First-principles data

Within r²SCAN+rVV10, CdSe (110) [F-43m] with a ZnS (110) [F-43m] overlayer is found to have a work of separation of 0.25 J/m², a shortest distance across of 2.52 Å and an interface dipole of 0.06 eV.
Within r²SCAN+rVV10, Im-3m Fe(110) on I-42m Zr3GeO8(103) (remark: this method failed a lab check: work of separation) is found to have a work of separation of 2.30 J/m².
Within DFT-HSE06, As in place of Si at the interface of TiSi(010) on Si(110) (1.59×10¹⁴ per cm²) (remark: an idealized interface; the same calculation in r2SCAN failed its lab check) is found to have an electron barrier of 0.46 eV and a hole barrier of 0.69 eV.
a crystalline CrPd gate electrode on HfO<sub>2</sub>, with 7 interfacial O atoms per nm² was studied in DFT-r2SCAN (remark: a learned potential made the glass), where its work function of the parted electrode equals 5.557 eV and its unrelaxed work of separation equals 2.385 J/m².
IrSn on InP(110) was studied in DFT-r2SCAN, where its interface energy equals 0.75 J/m².
TaN on GaAs(110) was studied in r²SCAN with HSE06 band edges (remark: this method failed a lab check: a barrier's change between two contacts on one III–V crystal; this method failed a lab check: a barrier's change between two nitrides or other such compounds on Si or Ge), where its electron barrier equals 0.76 eV and its hole barrier equals 0.47 eV.
a Cd (0001)/scheelite-structured CaMoO<sub>4</sub> (001) stack was studied in r²SCAN+rVV10 with HSE06 band edges, where its electron barrier equals 0.52 eV.
Sc3Si5 on Si(111) was studied in r²SCAN with HSE06 band edges, where its electron barrier equals 0.17 eV and its hole barrier equals 0.95 eV.
Im-3m Cs(111) on P63/mmc Na3P(0001) was studied in r²SCAN+rVV10 with HSE06 band edges (remark: this method failed a lab check: a barrier's change between two metals on one substrate), where its electron barrier equals -0.18 eV and its hole barrier equals 1.34 eV.
amorphous Ba0.5P0.5O1.5N0.17 on GaN was studied in DFT-r2SCAN (remark: a learned potential made the glass), where its insulator density equals 3.978 g/cm³ and its insulator's optical permittivity equals 2.706.
Within r²SCAN+rVV10, a vertical GeS/MoS<sub>2</sub> heterostructure of monolayers is found to have a binding energy of 18.46 meV/Å², a spacing of 3.261 Å and an interface dipole of -0.069 eV.
Within DFT-r2SCAN, CdS (10-10) contacted by PdSb is found to have an interface energy of 0.59 J/m².
Within r²SCAN with HSE06 band edges, AlGaSb<sub>2</sub> (110) contacted by NiBi<sub>2</sub> (remark: this method failed its lab check) is found to have an electron barrier of 0.57 eV and a hole barrier of 0.28 eV.
Within r²SCAN+rVV10 with HSE06 band edges, ZnGeP<sub>2</sub> (110) [I-42d] on a Ga<sub>2</sub>AsP (100) [P-4m2] [zincblende (110)] substrate (remark: not checked against measurements) is found to have a valence offset (film less substrate) of -0.22 eV and a conduction offset (film less substrate) of -0.11 eV.
Pm-3m HoRh(111) on Fddd RuAl2(001) was studied in r²SCAN+rVV10 (remark: this method failed a lab check: work of separation), where its work of separation equals 3.61 J/m².
the 4H-SiC/AlN<sub>0.14</sub>O<sub>1.29</sub> interface was studied in r²SCAN with hybrid band edges (remark: a learned potential made the glass; this method failed a lab check: barrier for electrons), where its electron barrier equals 0.961 eV.
crystalline AuRu on amorphous ZrO2 was studied in DFT-r2SCAN (remark: a learned potential made the glass), where its work function of the parted electrode equals 5.071 eV and its unrelaxed work of separation equals 1.274 J/m².
Within r²SCAN with HSE06 band edges, a largely disordered Y<sub>3</sub>Al gate electrode on HfO<sub>2</sub>, with 4.5 interfacial O atoms per nm² (remark: a learned potential made the glass; doubtful) is found to have a hole barrier of 4.608 eV.
R-3m SrCN2(01-12) on P63/mmc LiO(11-20) was studied in r²SCAN+rVV10 with HSE06 band edges, where its valence offset (film less substrate) equals 1.06 eV and its conduction offset (film less substrate) equals 1.10 eV.
Within DFT-r2SCAN, a Cd<sub>3</sub>Tl gate electrode on ZrO<sub>2</sub> (remark: a learned potential made the glass) is found to have a work function of the parted electrode of 3.750 eV and a unrelaxed work of separation of 0.426 J/m².
Within r²SCAN with HSE06 band edges, GaP (100) contacted by Hf<sub>2</sub>Ga (remark: this method failed its lab check) is found to have an electron barrier of 0.95 eV and a hole barrier of 1.28 eV.
Within r²SCAN with HSE06 band edges, AlAs (001) contacted by Zr (remark: this method failed a lab check: a barrier's change between two contacts on one III–V crystal; this method failed a lab check: a barrier's change between two nitrides or other such compounds on Si or Ge) is found to have an electron barrier of 0.37 eV and a hole barrier of 1.62 eV.
ZrO<sub>2</sub> (101) [P4<sub>2</sub>/nmc] on an Ag<sub>3</sub>PS<sub>4</sub> (100) [Pmn2<sub>1</sub>] substrate was studied in r²SCAN+rVV10 with HSE06 band edges, where its valence offset (film less substrate) equals -2.38 eV and its conduction offset (film less substrate) equals 1.01 eV.
Within r²SCAN+rVV10, MgTa<sub>2</sub>O<sub>6</sub> (100) [P4<sub>2</sub>/mnm] with a HgCdTe<sub>2</sub> (001) [P-4m2] [zincblende (100)] overlayer is found to have a work of separation of 0.42 J/m², a shortest distance across of 2.94 Å and an interface dipole of -0.57 eV.